{"formula": "Ag3Ga", "sg": "Pmmn", "xc": "r²SCAN", "mean atoms-in-molecules (AIM) charge on Ag [e]": -0.09, "mean atoms-in-molecules (AIM) charge on Ga [e]": 0.26}